Simulation summary

PBEsol run on CoFe8Pd3 (P2/m) finished: mean distance from the Pd site to its 12 nearest neighbours = 2.588 Å
r2SCAN run on Ni2Pd6Ta (C2/m) finished: mean distance from the Pd site to its 12 nearest neighbours = 2.727 Å
PBEsol run on Co10CuPd (Cm) finished: mean distance from the Pd site to its 12 nearest neighbours = 2.516 Å
r2SCAN run on Ag4Au5Pd (P2/m) finished: mean distance from the Pd site to its 12 nearest neighbours = 2.869 Å